Calculated properties

| Crystal | Space group | Case | Functional | Remark | Result |
|---|---|---|---|---|---|
| gaseous MoO2(NMe2)2 | - | name: bis(dimethylamido)dioxomolybdenum | G0W0@ωB97X-D3(BJ)//ωB97X-D3(BJ) | not checked against measurements | binding energy of occupied level 19, counted from the highest, with levels of like energy grouped 26.9 eV; binding energy of occupied level 20, counted from the highest, with levels of like energy grouped 27.3 eV; binding energy of occupied level 21, counted from the highest, with levels of like energy grouped 27.7 eV; binding energy of occupied level 22, counted from the highest, with levels of like energy grouped 27.8 eV |
| Si dangling bond (backed by one Ge, one O and one Si) with Sb in place of the Si near the interface of HfO2/SiO2 on Si0.5Ge0.5(001) strained to Si | - | 0.6 Å into the Si0.5Ge0.5 from interface 1, the upper (001) face of Si0.5Ge0.5 against SiO2 | HSE06 hybrid DFT | one site in one model | net spin magnetic moment in charge state -1 1 μB; d(Sb–Si), shortest bond of the Sb atom, q = -1 2.551 angstrom; q_IAO(Sb), charge state -1 0.18 e; largest local magnetic moment by Hirshfeld analysis, on Sb, charge state -1 0.61 μB |
| otherwise chlorine-terminated Si(001)-2×1 surface | - | reaction F* + H* → HF(g) (recombinative desorption) at the two atoms of one dimer (Si-F and Ge-H), 2.36 nm² cell | rev-vdW-DF2//r2SCAN+rVV10 | r2SCAN+rVV10 missed its lab check on barriers | activation energy 2.23 eV; activation barrier for the reverse reaction, starting from the adsorbed products 0.10 eV; overall barrier Eb (biggest climb from any state to a downstream state, up to and including desorption) 2.46 eV |
| substitutional Zn on an Si site near the amorphous SiO2/amorphous InGaZnO4 interface | - | 0.5 Å into the amorphous SiO2 from interface 2, at a site bonded to 4 O | r2SCAN meta-GGA | one site in one model; includes a wider rearrangement of the stack; involves a charge at which the stack's own anions bond to each other; not converged with the cell's size; the same calculation in HSE06 missed its lab check | (0/-1) charge transition level above the VBM of amorphous InGaZnO4 0.12 eV |
| alpha-cristobalite SiO2 (101) surface carrying 4.9 × 10¹⁴ single silanols/cm² | - | band of the O-H stretch of weakly hydrogen-bonded OH bonded to Si (4 modes per cell) at the reacting site after the step O-H* + MoOCl4 → O-MoOCl3* + HCl, 1.6 nm² cell | rev-vdW-DF2 | such values missed their lab check in r2SCAN+rVV10; the product may have lower forms | ω_harm (intensity-weighted mean) 3615 cm-1 |
| cubic Co | Fm-3m | bound vacancy–phosphorus pair, ferromagnetic, vacancies in equilibrium, under 1 bar each of PH3 and H2, if no compound forms | r2SCAN on rescaled RPBE geometries | not checked against measurements; this functional tends to overestimate metals' moments; beyond the dilute limit, so only a formal value | log₁₀ solubility of P (P/host atomic ratio) at 100 °C 4.1; log₁₀ solubility of P (P/host atomic ratio) at 400 °C 3.0; log₁₀ solubility of P (P/host atomic ratio) at 800 °C 2.6 |
| clean Ru(10-10) surface | - | recoil ejection of Ru from the surface, kick 25° from the outward normal at a random open azimuth to the Ru atom, which has 8 Ru-Ru bonds to the surface and is outermost, 0.92 nm² cell at 0 K | PBEsol on r2SCAN geometries | the same calculation in r2SCAN missed its lab check on differences between elements' cohesive energies | energy required to fully detach neutral Ru without re-optimisation of any atomic positions 9.28 eV |
| HfO2:(Al,P) in the polar Pca2₁ phase, on 3.12% and 3.12% of cation sites respectively | - | stress-free, one quasi-random Hf30AlPO64 cell, single domain, axis 1 the long one and 3 along the polarization as counted from fluorite | DFT-LDA | not checked against measurements; a more distorted form of the stress-free polar phase is lower | second-order elastic constant C44 83 GPa; second-order elastic constant C55 84 GPa; second-order elastic constant C66 121 GPa |
| a-Si2N2O with coverages of 1.7 nm⁻² for NH2, 3.4 nm⁻² for OH and 3.4 nm⁻² for NH | - | etch step (*NH)(*O)SiF2 + HF(g) + H2O(g) → (*NH)SiF3 + *OH + H2O(g) (HF breaking the Si-O back bond, with H2O as the proton's relay; once the site has reacted with 1 HF), at the Si that starts bonded to F at 1.58, F at 1.60, O at 1.62 and N at 1.68 Å, whose 1.62 Å bond breaks, 1.18 nm² cell | r2SCAN+rVV10 | its edge-sharing tetrahedra may be unusually reactive; one patch of a glass that a learned potential made; one site of one small amorphous model; the surface is metastable, as it has a lower form | length of the newly formed Si–F bond in the product 1.62 angstrom; length of the newly formed O–H bond in the product 0.99 angstrom |
| the aqueous half-reaction [TiOCl2(OH)2]²⁻ + H2O + H⁺ + e⁻ ⇌ [TiCl2(OH)3(H2O)]²⁻ | - | - | LC-ωPBE-D3(BJ)/SMD//B3LYP-D4 with no outer waters | the same calculation in ωB97M-V/SMD missed its lab check; the method's mean absolute error on like measurements is 0.44 V | standard electrode potential vs SHE -0.36 V |
| the gas-phase abstraction SiCl(CH3)3 + CH3 → Si(CH3)3 + CH3Cl | - | - | PW6B95-D3(BJ)//ωB97X-D3(BJ) | the same calculation in ωB97M-V missed its lab check on activation energies | ΔH‡ (298 K, doublet path, vs. separated reactants) 147.1 kJ mol⁻¹ |
| amorphous In-Ga-Zn-O (In:Ga:Zn = 5:1:6) | - | In atom (neighbours O at 2.08, 2.11, 2.24, 2.26, 2.27 and 2.29 Å; nearest metal In at 3.07 Å; 2.6 Å from the defect) at interstitial H (charge +1; as a hydroxyl; nearest metals In at 2.4 Å, Zn at 2.5 Å, In at 2.6 Å, In at 2.7 Å and In at 3.0 Å) | LAK on r2SCAN geometries | such values missed their lab check, which had only other elements; a learned potential made the glass | ¹¹⁵In quadrupolar coupling constant C_Q -239 MHz; asymmetry parameter of the nuclear quadrupole interaction 0.24 |
| clean W(110) surface | - | Br atom (in Br2Ti; bonded to Ti, and to W of the surface; one of 2 alike) of reacted TiBr4 (split into Br2Ti (on W) and 2 × Br (on W)), coverage 0.88 per nm² | r2SCAN ΔSCF on r2SCAN+rVV10 geometries | not checked against measurements; other products may be lower | BE(Br 3d5/2) + Φ(adsorbate-free surface) − BE(Br 3d5/2, Br bonded to Ti in TiBr4 gas) -1.81 eV; Br 3d5/2 BE shift, initial-state part (adsorbate-free surface WF added, reference: Br bonded to Ti in gas-phase TiBr4) 0.36 eV; Br 3d5/2 BE shift due to final-state effects, referenced to Br bound to Ti in TiBr4 vapor (WF of the adsorbate-free surface added to the BE) -2.17 eV |
| HfSiO4 | I41/amd | Ir on Si's site | HSE06 hybrid DFT | spin-orbit coupling matters here, and is left out; less sure for a partly filled d or f shell; an unsure finite-size correction; the host's gap may be too narrow | charge-state transition level (4-/5-) referenced to the VBM 5.88 eV; charge-state transition level (4-/5-) under the CBM 1.37 eV |
| isolated slab of 6 cation layers cleaved from bulk rutile GeO2 (P42/mnm) along the (101) plane | - | 2×1 cell, with 2 NH3 taken up on each face per 46 Å² cell | PBEsol on r2SCAN+rVV10 geometries | not checked against measurements | E_surf (mean of both faces, relative to the crystal and free NH3 at 0 K) 0.47 J/m^2; total energy minus the energies of bulk rutile (P42/mnm) and isolated NH3 at 0 K 113.3 meV per cation; average adsorption energy E_ads per NH3 molecule, referenced to the clean slab (negative if favourable) -1.644 eV |
| polar orthorhombic (Pca21) HfO2 with N on 1.56% of the anion sites and H on 1.56% of the anion sites | - | stress-free, Hf32O62NH cell, single domain, axis 1 the long one and 3 along the polarization as counted from fluorite | r2SCAN meta-GGA | not checked against measurements | second-order elastic constant C44 94 GPa; second-order elastic constant C55 93 GPa; second-order elastic constant C66 133 GPa |
| Er-substituted polar orthorhombic Hf0.5Zr0.5O2 with Er on 6.25% of cation sites and 1.56% of the O sites vacant to compensate it | - | (111) film at +2% biaxial strain, one quasi-random Hf15Zr15Er2O63 cell, uniform polarization reversal through the tetragonal structure | r2SCAN+rVV10 | - | mean anion displacement between the two polarization states, relative to the cations 0.489 angstrom; effective charge of an anion over its travel -1.95 e |
| near-interface interstitial H atom in the Al2O3-on-Al0.25Ga0.75N(0001) stack | - | 5.1 Å into the amorphous Al2O3 from interface 1, the Ga face, (0001), of Al0.25Ga0.75N against Al2O3, bonded to 1 O at charge +1, bonded to 2 Al at charge -1 | HSE06 hybrid DFT | one site in one model; its depth differs with its charge; this method missed its lab check; includes rebonding | mass-weighted displacement ΔQ between charge states +1 and -1 8.7 amu^½ Å |
| Σ3 (111)[1-10] symmetric tilt grain-boundary diffusion of interstitial F in CsCl-type NiAl | - | - | r2SCAN meta-GGA | not checked against measurements; some host atoms leave their sites in the lowest form | migration barrier along [1-10] 0.60 eV; migration barrier along [11-2] 0.60 eV; lowest-direction migration energy relative to bulk 0.26 eV; migration barrier in the easiest direction minus the bulk's, plus the segregation energy -1.35 eV |
| reaction of the F⁻ anion with SiF3–OSiH3 (model compound for SiO2) that cleaves the Si–O linkage in water | - | 2 further explicit waters, etchant at 1 mol/L, associative path | LC-ωPBE-D3(BJ)/SMD//B3LYP-D4 | this method missed its lab check | ΔG of the product complex vs. separated reactants (25 °C) -29.4 kJ mol⁻¹ |
| gaseous Cr(CO)5(PF3) | - | name: pentacarbonyl(trifluorophosphine)chromium | binary-encounter-Bethe (BEB) theory on G0W0 levels//ωB97X-D3(BJ) | not checked against measurements | 70 eV total electron ionisation (EI) cross-section 23.5 Å²; 100 eV total electron ionisation (EI) cross-section 24.5 Å²; 200 eV total electron ionisation (EI) cross-section 21.5 Å²; 500 eV total electron ionisation (EI) cross-section 13.7 Å²; 1000 eV total electron ionisation (EI) cross-section 8.63 Å² |
| SiO2/4H-SiC(11-20) structure after nitridation | - | Si atom (bonded to 4 C at 1.88 to 1.90 Å; 4.2 Å from the defect's centre; 6.8 Å into the 4H-SiC from the other interface) at interstitial H (charge +1; 7.3 Å into the 4H-SiC from the interface) in a stack | HSE06 hybrid DFT | one small model of the interface | net charge on Si from ground-state IAO population analysis 1.06 e |
| SnS-type SnGeSeTe monolayer with an upper Ge–Se sublayer and a lower Sn–Te sublayer | - | in a form with no polar shift, on the polar form's lattice | HSE06 on r2SCAN+rVV10 geometries | not checked against measurements | relative energy E_rel with the polar configuration as reference 437.54 meV per 4-atom cell |
| the reaction Al(CH3)(Cp)* → Al(CH3)* + (Cp)* on Al/Ru-terminated RuAl(110) | - | - | rev-vdW-DF2 | - | d(Al–C) at the transition state for the bond being cleaved 2.73 angstrom; magnitude of the TS imaginary frequency with the slab atoms held fixed 121 cm-1; q_Bader(ads) at the TS 0.27 e; ZPE correction to Ea,fwd -0.02 eV |